Calculated properties

Calculations on a neutral O vacancy in Ca2TiO4 (Pnma) (site 8d at 0.16 0.54 0.28, O-rich) with r2SCAN yield an E_f (unrelaxed) of 6.73 eV and a change in total magnetic moment of 0.0 μ_B. With r2SCAN, we obtain for a neutral Rh vacancy in La2Rh7 (R-3m) (site 6c at 0 0 0.11, Rh-rich) an E_f (unrelaxed) of 1.03 eV and a change in total magnetic moment of 0.0 μ_B. Calculations on a neutral Ga vacancy in rhombohedral intermetallic Mn4Co11Ga5 (R-3m) (6c site (0, 0, 0.3), under Ga-rich conditions) with r2SCAN (remark: ends as Co on Ga's site beside a vacancy of Co) yield an E_f (unrelaxed) of 3.62 eV and a change in total magnetic moment of 3.9 μ_B. With r2SCAN, we obtain for a neutral O vacancy in melilite-type dibarium magnesium disilicate (lattice site 4e, (x, y, z) = (0.36, 0.86, 0.75), at the O-rich chemical potential) an E_f (unrelaxed) of 6.19 eV and a change in total magnetic moment of 0.0 μ_B.